When the etch step Cl2(g) → Cl (held as an anion, near the surface but with no covalent bond to it) + Cl (on its neighbour Si and a further Si), with the surface's Si-Si parted (the first reaction of Cl2 near the Si-Si back bond of (*Si)3SiCl) on Si(111), with one Cl on each top Si atom (1.15 nm² cell) is calculated with transition-state theory on r²SCAN+rVV10 (remark: this method missed its lab check on barriers; another bond may react more easily), the log10 of the rate of passing over the activation barrier in s⁻¹ per available site, gas reactant at 1 Torr, 25 °C is -23.5, the log10 of the rate of passing over the activation barrier in s⁻¹ per available site, gas reactant at 1 Torr, 250 °C is -12.3, the log10 of the rate of passing over the activation barrier in s⁻¹ per available site, gas reactant at 1 Torr, 600 °C is -6.3, the lg(k/s⁻¹) at 25 °C, reactant already adsorbed is -16.2 and the lg(k/s⁻¹) at 250 °C, reactant already adsorbed is -4.3.

We ran transition-state theory on ωB97M-V//r²SCAN+rVV10 on the reaction O-SiMe2(NMe2)* + H → O-SiMe2(NMeCH2)* + H2 (hydrogen abstraction by a radical; following O-H* + SiMe2(NMe2)2 → O-SiMe2(NMe2)* + HNMe2; the grafted Si is bonded to one O of the surface) on α-cristobalite SiO<sub>2</sub>(101) terminated by 4.9 non-geminal single silanol groups per nm² (surface cell area 1.63 nm²) (remark: not checked against measurements) and found that its log10 of the gas-surface reaction rate in s⁻¹ per free site at a reactant gas pressure of 1 Torr and 100 °C is 2.1, its log10 of the gas-surface reaction rate in s⁻¹ per free site at a reactant gas pressure of 1 Torr and 200 °C is 2.8, its log10 of the gas-surface reaction rate in s⁻¹ per free site at a reactant gas pressure of 1 Torr and 300 °C is 3.2 and its log10 of the gas-surface reaction rate in s⁻¹ per free site at a reactant gas pressure of 1 Torr and 400 °C is 3.6.